Cu7 Ir1 [P4/mmm] was studied in r2SCAN, where its density of states N(E) averaged over approximately EF ± 0.2 eV equals 0.426 states/eV per atom. Within LAK, Fe2 Ni4 Pd1 Pt1 [Pmm2] is found to have a density of states N(E) averaged over approximately EF ± 0.2 eV of 0.530 states/eV per atom, a near-EF spin polarization of -54.17 % and a maximum local spin moment of 3.418 μB. Within optB88-vdW, Co4 Ni1 Ta1 [F-43m] (on the lattice of TaIrCo4) is found to have a density of states N(E) averaged over approximately EF ± 0.2 eV of 1.825 states/eV per atom, a near-EF spin polarization of -66.76 % and a maximum local spin moment of 1.059 μB. Within AM05, As1 Te1 [Fm-3m] is found to have a density of states N(E) averaged over approximately EF ± 0.2 eV of 0.505 states/eV per atom and an average vF of 15.67 10⁵ m/s. Within HSEsol, Co1 Mo1 Pt1 [P21/m] is found to have a density of states N(E) averaged over approximately EF ± 0.2 eV of 0.490 states/eV per atom, a near-EF spin polarization of -19.29 % and a maximum local spin moment of 1.887 μB. Pd2Si (palladium silicide) [P-62m] (-1.5% uniaxial strain along [11-20]) was studied in LAK, where its density of states N(E) averaged over approximately EF ± 0.2 eV equals 0.207 states/eV per atom. Within r2SCAN, Ag3 Co6 Ru1 [P3m1] is found to have a density of states N(E) averaged over approximately EF ± 0.2 eV of 0.707 states/eV per atom, a near-EF spin polarization of -38.42 % and a maximum local spin moment of 1.931 μB. Sn2 Te3 [R-3m] (+3.6% biaxial strain in the (0001) plane) was studied in r2SCAN+rVV10, where its density of states N(E) averaged over approximately EF ± 0.2 eV equals 0.466 states/eV per atom and its mean in-plane normal stress in the tension-positive convention equals 1.522 GPa.